[optB88-vdW on rev-vdW-DF2 geometries] bare Cu(111) substrate, ordered monolayer of C6H6O (R-OH → RO* + ½ H2, R = phenyl), 4.55 molecules per nm², 2 per cell (remark: not checked against measurements; noisy by about 0.05 eV): bare-surface work function Φ_0 = 5.08 eV